First-principles data

InGaZnO₄ in the amorphous phase, O atom (bonded to 2 Ga and 1 Zn; 3.72 Å from the defect) at interstitial H (charge -1; as a hydroxyl; nearest metals Ga at 2.5 Å, In at 2.6 Å, Zn at 2.8 Å, Zn at 2.9 Å and In at 3.1 Å); r2SCAN (remark: not checked against measurements; a learned potential made the glass; it may ionize in a larger cell; metals trap two of the electrons, and in HSE06 such forms are almost never as stable as charge +1; without the cell's charged background, about 0.2 eV higher per unit of positive charge; with the core hole its sign may differ); initial-state contribution to the O 1s binding energy shift from the average over O atoms in the defect-free film: 0.02 eV; O 1s BE shift (initial state only, same atom, defective minus pristine): -0.02 eV
amorphous mixed oxide of indium, gallium and zinc in the atomic proportions 2:1:2, O atom (bonded to 3 In and 1 Ga; 2.84 Å from the defect) at an O vacancy holding two H (charge 0; as two H on metals; the missing O was bonded to 2 In, 1 Ga and 1 Zn; nearest metals Zn at 1.9 Å, In at 2.2 Å, Ga at 2.3 Å, In at 2.6 Å and Zn at 3.1 Å); r2SCAN (remark: not checked against measurements; a learned potential made the glass; includes a lasting rearrangement of the glass; with the core hole its sign may differ); initial-state contribution to the O 1s binding energy shift from the average over O atoms in the defect-free film: 0.39 eV; O 1s BE shift (initial state only, same atom, defective minus pristine): 0.26 eV
amorphous In-Ga-Zn oxide (In:Ga:Zn = 3:1:1), O atom (bonded to 1 In, 2 Ga and 1 Zn; 3.69 Å from the defect) at interstitial H (charge +1; as a hydroxyl; nearest metals Ga at 2.6 Å, In at 2.6 Å, In at 2.6 Å, In at 3.0 Å and Zn at 3.2 Å); r2SCAN (remark: not checked against measurements; a learned potential made the glass; without the cell's charged background, about 0.2 eV higher per unit of positive charge; with the core hole its sign may differ); initial-state contribution to the O 1s binding energy shift from the average over O atoms in the defect-free film: 0.53 eV; O 1s BE shift (initial state only, same atom, defective minus pristine): 0.25 eV
a-InZnO (In:Zn = 1:1), O atom (bonded to 3 In; to 3 In and 1 Zn without the defect; 2.12 Å from the defect) at an O vacancy (charge +2; the missing O was bonded to 4 In; nearest metals In at 1.8 Å, In at 2.3 Å, In at 2.7 Å, In at 2.7 Å and In at 3.4 Å); r2SCAN (remark: not checked against measurements; a learned potential made the glass; the structure isn't a minimum in HSE06; includes a lasting rearrangement of the glass; without the cell's charged background, about 0.2 eV higher per unit of positive charge; with the core hole its sign may differ); initial-state contribution to the O 1s binding energy shift from the average over O atoms in the defect-free film: 0.17 eV; O 1s BE shift (initial state only, same atom, defective minus pristine): -0.27 eV
a-GaZnO (Ga:Zn = 5:1), O atom (bonded to 2 Ga and 1 Zn; 2.56 Å from the defect) at an O vacancy holding two H (charge 0; as two H on metals; the missing O was bonded to 2 Ga and 2 Zn; nearest metals Zn at 1.8 Å, Ga at 2.0 Å, Ga at 2.1 Å, Zn at 2.3 Å and Ga at 3.3 Å); r2SCAN (remark: not checked against measurements; a learned potential made the glass; with the core hole its sign may differ); initial-state contribution to the O 1s binding energy shift from the average over O atoms in the defect-free film: -0.80 eV; O 1s BE shift (initial state only, same atom, defective minus pristine): 0.09 eV
amorphous mixed oxide of indium, gallium and zinc in the atomic proportions 2:2:1, O atom (of a hydroxyl; neighbours Ga at 1.88 Å (which has 4 O), In at 2.13 Å (5 O); H at 0.972 Å; 0.97 Å from the defect) at interstitial H (charge -1; as a hydroxyl; nearest metals Ga at 2.3 Å, In at 2.7 Å, Ga at 2.9 Å, In at 2.9 Å and Ga at 2.9 Å); r2SCAN (remark: not checked against measurements; a learned potential made the glass; metals trap two of the electrons, and in HSE06 such forms are almost never as stable as charge +1; without the cell's charged background, about 0.2 eV higher per unit of positive charge; with the core hole its sign may differ); initial-state contribution to the O 1s binding energy shift from the average over O atoms in the defect-free film: 1.39 eV; O 1s BE shift (initial state only, same atom, defective minus pristine): 1.69 eV
amorphous mixed oxide of indium, gallium and zinc in the atomic proportions 1:3:2, O atom (bonded to 2 In and 1 Zn; 2.86 Å from the defect) at interstitial H (charge +1; as a hydroxyl; nearest metals Ga at 2.4 Å, Zn at 2.5 Å, Ga at 2.9 Å, In at 3.0 Å and In at 3.0 Å); r2SCAN (remark: not checked against measurements; a learned potential made the glass; without the cell's charged background, about 0.2 eV higher per unit of positive charge; with the core hole its sign may differ); initial-state contribution to the O 1s binding energy shift from the average over O atoms in the defect-free film: 0.08 eV; O 1s BE shift (initial state only, same atom, defective minus pristine): 0.39 eV
amorphous In-Ga-Zn oxide (In:Ga:Zn = 1:1:2), O atom (bonded to 1 Ga and 2 Zn; 2.85 Å from the defect) at an O vacancy holding two H (charge +2; as one H on metal and a hydroxyl; the missing O was bonded to 1 In and 3 Zn; nearest metals Zn at 2.0 Å, Zn at 2.0 Å, In at 2.1 Å, Zn at 2.4 Å and Zn at 3.6 Å); r2SCAN (remark: not checked against measurements; a learned potential made the glass; without the cell's charged background, about 0.2 eV higher per unit of positive charge; with the core hole its sign may differ); initial-state contribution to the O 1s binding energy shift from the average over O atoms in the defect-free film: 0.04 eV; O 1s BE shift (initial state only, same atom, defective minus pristine): 0.39 eV
amorphous mixed oxide of indium, gallium and zinc in the atomic proportions 1:2:1, O atom (bonded to 1 In, 2 Ga and 1 Zn; 2.53 Å from the defect) at interstitial H (charge +1; as a hydroxyl; nearest metals Ga at 2.4 Å, Ga at 2.4 Å, Zn at 2.4 Å, Ga at 2.7 Å and Zn at 2.8 Å); r2SCAN (remark: not checked against measurements; a learned potential made the glass; without the cell's charged background, about 0.2 eV higher per unit of positive charge; with the core hole its sign may differ); initial-state contribution to the O 1s binding energy shift from the average over O atoms in the defect-free film: 0.31 eV; O 1s BE shift (initial state only, same atom, defective minus pristine): 0.32 eV
amorphous In-Ga-Zn oxide (In:Ga:Zn = 4:1:1), O atom (bonded to 1 In and 2 Ga; 3.38 Å from the defect) at interstitial H (charge -1; as a hydroxyl; nearest metals In at 2.6 Å, In at 2.6 Å, Zn at 2.7 Å, In at 2.8 Å and In at 2.8 Å); r2SCAN (remark: not checked against measurements; a learned potential made the glass; metals trap two of the electrons, and in HSE06 such forms are almost never as stable as charge +1; without the cell's charged background, about 0.2 eV higher per unit of positive charge; with the core hole its sign may differ); initial-state contribution to the O 1s binding energy shift from the average over O atoms in the defect-free film: -0.58 eV; O 1s BE shift (initial state only, same atom, defective minus pristine): -0.25 eV
amorphous Ga2O3, O atom (neighbours Ga at 1.84 Å (which has 5 O), Ga at 1.85 Å (3 O), Ga at 1.90 Å (5 O); 2.99 Å from the defect) at interstitial H (charge -1; as H on metal; nearest metals Ga at 1.5 Å, Ga at 2.7 Å, Ga at 2.9 Å, Ga at 3.1 Å and Ga at 3.4 Å); r2SCAN (remark: not checked against measurements; a learned potential made the glass; usually not the lowest form at this charge; without the cell's charged background, about 0.2 eV higher per unit of positive charge; with the core hole its sign may differ); initial-state contribution to the O 1s binding energy shift from the average over O atoms in the defect-free film: -0.17 eV; O 1s BE shift (initial state only, same atom, defective minus pristine): -0.55 eV
a-InGaO (In:Ga = 1:2), O atom (bonded to 3 Ga; 3.16 Å from the defect) at an O vacancy (charge 0; the missing O was bonded to 1 In and 2 Ga; nearest metals Ga at 1.6 Å, Ga at 1.8 Å, In at 2.2 Å, Ga at 3.2 Å and Ga at 3.5 Å); r2SCAN (remark: not checked against measurements; a learned potential made the glass; with the core hole its sign may differ); initial-state contribution to the O 1s binding energy shift from the average over O atoms in the defect-free film: 0.11 eV; O 1s BE shift (initial state only, same atom, defective minus pristine): 0.16 eV
amorphous In-Ga-Zn oxide (In:Ga:Zn = 3:2:1), O atom (of a hydroxyl; neighbours Zn at 2.05 Å (which has 5 O), In at 2.16 Å (6 O), In at 2.63 Å (6 O); H at 0.975 Å; 0.97 Å from the defect) at interstitial H (charge +1; as a hydroxyl; nearest metals Zn at 2.4 Å, Ga at 2.5 Å, In at 2.6 Å, In at 2.9 Å and Ga at 3.0 Å); r2SCAN (remark: not checked against measurements; a learned potential made the glass; without the cell's charged background, about 0.2 eV higher per unit of positive charge; with the core hole its sign may differ); initial-state contribution to the O 1s binding energy shift from the average over O atoms in the defect-free film: 0.52 eV; O 1s BE shift (initial state only, same atom, defective minus pristine): 0.82 eV
amorphous In-Zn oxide (In:Zn = 1:3), O atom (bonded to 2 In and 2 Zn; 3.87 Å from the defect) at interstitial H (charge +1; as a hydroxyl; nearest metals Zn at 2.3 Å, Zn at 2.3 Å, Zn at 2.5 Å, Zn at 2.5 Å and In at 2.6 Å); r2SCAN (remark: not checked against measurements; a learned potential made the glass; without the cell's charged background, about 0.2 eV higher per unit of positive charge; with the core hole its sign may differ); initial-state contribution to the O 1s binding energy shift from the average over O atoms in the defect-free film: 0.13 eV; O 1s BE shift (initial state only, same atom, defective minus pristine): 0.04 eV
amorphous In-Ga-Zn oxide (In:Ga:Zn = 1:1:4), O atom (bonded to 4 Zn; 3.90 Å from the defect) at interstitial H (charge +1; as a hydroxyl; nearest metals Zn at 2.4 Å, Zn at 2.4 Å, Zn at 2.5 Å, Zn at 2.7 Å and Zn at 2.8 Å); r2SCAN (remark: not checked against measurements; a learned potential made the glass; without the cell's charged background, about 0.2 eV higher per unit of positive charge; with the core hole its sign may differ); initial-state contribution to the O 1s binding energy shift from the average over O atoms in the defect-free film: -0.77 eV; O 1s BE shift (initial state only, same atom, defective minus pristine): -0.19 eV
amorphous mixed oxide of indium, gallium and zinc in the atomic proportions 1:3:6, O atom (bonded to 1 Ga and 3 Zn; 3.88 Å from the defect) at interstitial H (charge -1; as a hydroxyl; nearest metals Zn at 2.3 Å, Zn at 2.4 Å, Ga at 2.4 Å, Zn at 2.7 Å and Zn at 2.9 Å); r2SCAN (remark: not checked against measurements; a learned potential made the glass; metals trap two of the electrons, and in HSE06 such forms are almost never as stable as charge +1; without the cell's charged background, about 0.2 eV higher per unit of positive charge; with the core hole its sign may differ); initial-state contribution to the O 1s binding energy shift from the average over O atoms in the defect-free film: 0.42 eV; O 1s BE shift (initial state only, same atom, defective minus pristine): 0.18 eV